Simulation summary

bare NiAl(110) surface, surface Al atom (bonded to 6 Ni and 4 Al, and to O of the adsorbate; 0.1 Å above the adsorbate-free surface's top heavy atom; one of 2 alike) beside intact adsorbed CF3COOH, coverage 1.08 per nm² | r2SCAN+rVV10 | shortest Al-Ni bond distance: 2.43 angstrom | d$_{max}$(Al–Ni): 2.70 angstrom | minimum bond distance r$_{min}$(Al–Al): 2.82 angstrom | longest Al–Al bond: 3.01 angstrom | Al–O bond length to the adsorbate: 1.80 angstrom